r2SCAN gives Ga₂SrBr₆ (P4₂/m) a calculated density of 3.17 g/cc, a ΔE vs. competing phases of -30 meV atom⁻¹ and a cohesive energy per atom of 3.14 eV per atom.
Measurements on FeLuO3 (Pnma) find a density of 8.46 g/cm³ (single crystal, X-ray density, X-ray diffraction). r2SCAN predicts that orthorhombic FeLuO₃ (Pnma) has a calculated density of 8.51 g/cc, a ΔE vs. competing phases of 6 meV atom⁻¹ and a cohesive energy per atom of 6.28 eV per atom.